Calculated properties

We ran B3LYP-D4/C-PCM on the first transition state of Si-O bond breaking in the aqueous etching of SiO2 by HF (modeled with the Si(OH)2F-OSiH3 cluster) (4 further explicit waters, etchant at 1 mol/L, associative path; at this point: Si-F forms) and found that its d(Si–O) for the bond to the leaving group is 1.630 Å, its imaginary frequency magnitude is 186 cm^-1, its forming Si–F bond distance is 2.257 Å and its angle θ between the incipient bond and the bond to the leaving group (LG) is 82 °.
When the intermediate in the aqueous cleavage of the Si-O bond of Si(OSiH3)(OH)F-OSiH3 (a cluster model of SiO2) by HO2⁻ (keeping its O-O bond) (3 further explicit waters, etchant at 1 mol/L, associative path; at this point: adduct) is calculated with B3LYP-D4/C-PCM, the d(Si–O) for the bond to the leaving group is 1.669 Å.
When the first intermediate in the aqueous cleavage of the Si-O bond of Si(CF3)(OH)2-OSiH3 (a cluster model of a low-k film or a silane's monolayer) by H3PO4 (3 further explicit waters, etchant at 1 mol/L, associative path; at this point: adduct) is calculated with B3LYP-D4/C-PCM, the d(Si–O) for the bond to the leaving group is 1.660 Å.
We ran B3LYP-D4/C-PCM on the second transition state in the aqueous cleavage of the Si-O bond of Si(OH)2-O in the ring Si(OH)2O(SiH2O) (a cluster model of strained SiO2) by OH⁻ with N(CH3)4⁺ (3 further explicit waters, etchant at 1 mol/L, its parts already together, associative path; at this point: Si-O breaks) and found that its d(Si–O) for the bond to the leaving group is 2.127 Å and its imaginary frequency magnitude is 159 cm^-1.
When the second transition state in the aqueous cleavage of the Si-O bond of Si(OH)3-OB(OH)2 (a cluster model of borosilicate glass) by HO2⁻ (keeping its O-O bond) (3 further explicit waters, etchant at 1 mol/L, associative path; at this point: Si-O breaks and H transfer) is calculated with B3LYP-D4/C-PCM, the d(Si–O) for the bond to the leaving group is 2.498 Å and the imaginary frequency magnitude is 55 cm^-1.
We ran B3LYP-D4/C-PCM on the second transition state in the aqueous cleavage of the Si-O bond of SiF-O at a corner of the prism Si6O9, on the edge between its two triangles, whose other corners bear H (a cluster model of SiO2) by F⁻ (3 further explicit waters, etchant at 1 mol/L, associative path; at this point: Si-O forms) and found that its d(Si–O) for the bond to the leaving group is 1.671 Å, its imaginary frequency magnitude is 74 cm^-1, its forming Si–O bond distance is 3.035 Å and its angle θ between the incipient bond and the bond to the leaving group (LG) is 177 °.
We ran B3LYP-D4/C-PCM on the fourth transition state in the aqueous cleavage of the Si-O bond of SiF3-OGa(OH)2(H2O) (a cluster model of a silicate of Ga) by H3PO4 (3 further explicit waters, etchant at 1 mol/L, associative path; at this point: 2 H transfers) and found that its d(Si–O) for the bond to the leaving group is 1.811 Å and its imaginary frequency magnitude is 519 cm^-1.
When the first intermediate in the aqueous cleavage of the Si-O bond of SiH(OSiH3)2-OSiH3 (a cluster model of hydrogen silsesquioxane) by HF2⁻ (3 further explicit waters, etchant at 1 mol/L, associative path; at this point: adduct) is calculated with B3LYP-D4/C-PCM, the d(Si–O) for the bond to the leaving group is 1.757 Å, the Si–F bond distance (new bond) is 1.809 Å and the angle of the new bond relative to the bond to the leaving group is 177 °.
When TS4 of Si-O bond breaking in SiF3-OSi(OH)3 (SiO2 cluster model) by the OH⁻ anion in water (6 further explicit waters, etchant at 1 mol/L, associative path; at this point: 2 H transfers) is calculated with B3LYP-D4/C-PCM, the d(Si–O) for the bond to the leaving group is 1.727 Å and the imaginary frequency magnitude is 747 cm^-1.
When the second reaction intermediate of Si-O bond breaking in the wet etching of SiO2 by aqueous HF2⁻ (cluster model Si(OH)2F-OSiH3) (2 further explicit waters, etchant at 1 mol/L, associative path; at this point: adduct) is calculated with B3LYP-D4/C-PCM, the d(Si–O) for the bond to the leaving group is 1.973 Å.
We ran B3LYP-D4/C-PCM on the fifth transition state in the aqueous cleavage of the Si-O bond of Si(NH2)2(OH)-OSiH3 (a cluster model of silicon oxynitride) by water (helped by NH3) (3 further explicit waters, etchant at 1 mol/L, associative path; at this point: Si-O forms) and found that its d(Si–O) for the bond to the leaving group is 1.677 Å, its imaginary frequency magnitude is 146 cm^-1, its forming Si–O bond distance is 2.744 Å and its angle θ between the incipient bond and the bond to the leaving group (LG) is 77 °.
We ran B3LYP-D4/C-PCM on the second intermediate in the aqueous cleavage of the Si-O bond of Si(OH)F2-OH by HF with H3PO4 (3 further explicit waters, etchant at 1 mol/L, its parts already together, associative path; at this point: adduct) and found that its d(Si–O) for the bond to the leaving group is 1.825 Å.